| Formula | Symmetry | Case | Functional | Remark | Result | expt. |
|---|---|---|---|---|---|---|
| rhombohedral YOF | R-3m | Au on Y's site | G0W0@r²SCAN + r²SCAN relaxation energies | spin-orbit coupling matters here, and is left out; less sure for a partly filled d or f shell; the host's gap may be too narrow; not converged with the cell's size; not checked against measurements | trap level E_t − E_v (0/1-) 3.05 eV; trap level E_t − E_v (1-/2-) 3.44 eV | - |
| C-type yttria | - | point defect K_Y, Wyckoff 8a site, 6-fold coordinated by O, mean neighbour distance 2.28 Å | DD-RSH-CAM | the host's gap may be too wide | trap level E_t − E_v (2+/1+) 1.47 eV; trap level E_t − E_v (1+/0) 2.00 eV; trap depth E_c − E_t (1+/0) 5.08 eV | - |
| diamond-cubic germanium | - | point defect Cd_Ge, most stable geometry for each charge state | DFT-HSE06 | - | trap level E_t − E_v (1-/2-) 0.26 eV; pressure dependence of the (-1/-2) level above E_V, d(E_T − E_V)/dP 9 meV/GPa; pressure derivative of the (-1/-2) level depth below the conduction-band minimum 41 meV/GPa | Ge (Fd-3m): defect level above the valence band = 0.06 eV (for Cd, double acceptor, first ionization level) |
| α-aluminum oxide | No. 167 | Zn_Al–H_i complex, M_tot = 0 μ_B at q = 0, M_tot = 1 μ_B at q = -1, metastable state at q = -1 | HISS | one charge is never the lowest (negative U); this method missed its lab check | trap level E_t − E_v (0/1-) 7.63 eV; trap depth E_c − E_t (0/1-) 1.81 eV | - |
| cuprite copper(I) oxide | - | vanadium at the copper position | DFT-HSE06 | spin-orbit coupling matters here, and is left out; less sure for a partly filled d or f shell; this method missed its lab check | trap level E_t − E_v (1+/0) 1.09 eV; trap depth E_c − E_t (1+/0) 0.95 eV | - |
| hexagonal La2O3 | P-3m1 | Zr on La's site next to a vacancy of O, in its lowest form at each charge | DFT-r2SCAN | its two charges lie on unlike sites or axes; not checked against measurements | trap level E_t − E_v (2+/1+) 3.51 eV; pressure dependence of the (+2/+1) level above E_V, d(E_T − E_V)/dP 26 meV/GPa; pressure derivative of the (+2/+1) level depth below the conduction-band minimum -24 meV/GPa | - |
| wurtzite gallium(III) nitride | No. 186 | Mn_Ga–Sn_Ga complex, μ_tot(q = +2) = 3 μB, μ_tot(q = +1) = 4 μB | DD-r²SCAN | the pair isn't bound at some charges | trap level E_t − E_v (2+/1+) 0.60 eV; trap depth E_c − E_t (2+/1+) 3.09 eV | - |
| orthorhombic ZnMgO2 | No. 26 | point defect Al_i, atomically ordered alloy | r²SCAN with HSE06 band edges | a lower state may be missing; an unsure finite-size correction; the host's gap may be too narrow; the carriers probably lie mostly on the host's atoms | trap level E_t − E_v (3+/1+) 3.09 eV; trap depth E_c − E_t (3+/1+) 0.78 eV | - |
| wurtzite BeO | P63mc | Li on Be's site next to Li on Be's site, in its lowest form at each charge | DFT-r2SCAN | its two charges lie on unlike sites or axes; one charge would lose its carrier to a band; not checked against measurements | trap level E_t − E_v (0/1-) -0.17 eV; pressure dependence of the (0/-1) level above E_V, d(E_T − E_V)/dP -11 meV/GPa; pressure derivative of the (0/-1) level depth below the conduction-band minimum 60 meV/GPa | - |
| wurtzite aluminum nitride | No. 186 | point defect C_Al, M_tot = 1 μ_B at q = -2, M_tot = 0 μ_B at q = -3, metastable state at q = -3 | HISS | it has rearranged away from the named sites; one charge is never the lowest (negative U); this method missed its lab check | trap level E_t − E_v (2-/3-) 5.62 eV; trap depth E_c − E_t (2-/3-) 0.99 eV | - |
| In3AlAs4 | P-43m | Ir on Al's site, an ordered alloy | DFT-HSE06 | spin-orbit coupling matters here, and is left out; less sure for a partly filled d or f shell | trap level E_t − E_v (1+/0) 0.63 eV; trap depth E_c − E_t (1+/0) 0.40 eV; trap level E_t − E_v (0/1-) 0.92 eV; trap depth E_c − E_t (0/1-) 0.12 eV | - |
| C-type scandia | - | point defect N_i | r²SCAN with HSE06 band edges | a lower state may be missing; a charge may not be stable; the host's gap may be too narrow | trap level E_t − E_v (2+/1+) 1.86 eV; trap depth E_c − E_t (2+/1+) 3.83 eV; trap level E_t − E_v (1+/0) 1.99 eV; trap depth E_c − E_t (1+/0) 3.70 eV | - |
| Fe atom dissolved interstitially in amorphous Si3N4 | - | averaged over the lowest-energy site in each cell | DFT-r2SCAN | not checked against measurements; a learned potential made the glass; the guest binds to a flaw of the glass in some cells; charge or spin leaves the guest in some cells; an electronic state is unsure | trap level E_t − E_v (1+/0) 1.51 eV; trap level E_t − E_v (0/1-) 2.19 eV | - |
| diamond cubic silicon | - | Sb_Si–C_i complex, μ_tot(q = 0) = 1 μB, μ_tot(q = -1) = 0 μB | DFT-HSE06 | - | trap level E_t − E_v (0/1-) 1.06 eV; trap depth E_c − E_t (0/1-) 0.08 eV | - |
| tetragonal germania | - | point defect N_O, M_tot = 0 μ_B at q = +5, M_tot = 1 μ_B at q = +4, metastable state at q = +5 | DFT-HSE06 | it has rearranged away from the named sites; the same atoms are lower as another defect; an unsure charge correction | trap level E_t − E_v (5+/4+) 0.02 eV; trap depth E_c − E_t (5+/4+) 3.75 eV | - |
| Al2SbAs | P-4m2 | interstitial Ru, an ordered alloy | r²SCAN+rVV10 with HSE06 band edges | a lower state may be missing; spin-orbit coupling matters here, and is left out; less sure for a partly filled d or f shell; a charge may not be stable | trap level E_t − E_v (2+/1+) 0.29 eV; trap depth E_c − E_t (2+/1+) 1.05 eV | - |
| interstitial Mo in amorphous BN with sp²-hybridized bonding | - | averaged over the lowest-energy site in each cell | HSE06 on r²SCAN geometries | not checked against measurements; the glass is a bond-switching model; the guest binds to a flaw of the glass in some cells; inside a band | trap level E_t − E_v (3+/2+) -0.69 eV | - |
| monoclinic hafnia | - | Nb_Hf–Sc_Hf complex, most stable geometry for each charge state | DFT-HSE06 | not checked against measurements | trap level E_t − E_v (0/1-) 4.00 eV; pressure dependence of the (0/-1) level above E_V, d(E_T − E_V)/dP 16 meV/GPa; pressure derivative of the (0/-1) level depth below the conduction-band minimum -16 meV/GPa | - |
| 4H-silicon carbide | - | Be_Si–Sc_Si complex, most stable geometry for each charge state | HSEsol | not checked against measurements | trap level E_t − E_v (0/1-) 0.41 eV; pressure dependence of the (0/-1) level above E_V, d(E_T − E_V)/dP -20 meV/GPa; pressure derivative of the (0/-1) level depth below the conduction-band minimum 22 meV/GPa | - |
| orthorhombic perovskite PZO | No. 55 | point defect Ge_Zr | DFT-HSE06 | the host's gap is unsure | trap level E_t − E_v (0/2-) 3.22 eV; trap depth E_c − E_t (0/2-) 0.70 eV | - |
| an adatom of Ni on free-standing monolayer SnS (puckered) | - | - | DFT-HSE06 | the same atoms are lower as another defect; an unsure charge correction; such values missed their lab check | trap level E_t − E_v (1-/2-) 2.02 eV; trap depth E_c − E_t (1-/2-) 0.21 eV; charge-state transition energy E(-1/-2) on the absolute vacuum scale -3.19 eV | - |
| wurtzite zinc(II) oxide | No. 186 | Ag_Zn–S_O complex, most stable geometry for each charge state | DD-r²SCAN | its two charges lie on unlike sites or axes; not checked against measurements | trap level E_t − E_v (3+/0) 1.05 eV; pressure dependence of the (+3/0) level above E_V, d(E_T − E_V)/dP -20 meV/GPa; pressure derivative of the (+3/0) level depth below the conduction-band minimum 36 meV/GPa | - |
| zinc-blende cadmium telluride | - | point defect Pb_Cd | DFT-HSE06 | spin-orbit coupling matters here, and is left out; a charge may not be stable | trap level E_t − E_v (2+/1+) 0.07 eV; trap depth E_c − E_t (2+/1+) 1.51 eV | - |
| monoclinic zirconium dioxide | No. 14 | point defect Mn_Zr, μ_tot(q = +1) = 4 μB, μ_tot(q = 0) = 3 μB | HISS | the spin is unsure; the host itself traps this carrier about as well; this method missed its lab check | trap level E_t − E_v (1+/0) 1.21 eV; trap depth E_c − E_t (1+/0) 4.93 eV | - |